First-principles data

H-covered Si₀.₅Ge₀.₅(100)-(2×1) in which both atoms of every dimer carry one H each, reaction Ge-H* + SiH3Cl → Ge-Cl* + SiH4, 1.22 nm² cell by r2SCAN+rVV10 (remark: one random arrangement of the alloy) => d_TS(Ge–Cl) of the bond formed in the reaction 2.90 angstrom, d_TS(Si–H) of the bond formed in the reaction 1.57 angstrom, d_TS(Ge–H) of the bond cleaved in the reaction 1.78 angstrom, d_TS(Si–Cl) of the bond cleaved in the reaction 2.76 angstrom, minimum possible magnitude of the transition state's imaginary frequency 128 cm^-1, ZPE correction to the transition-state energy, relative to the separated reactants 0.00 eV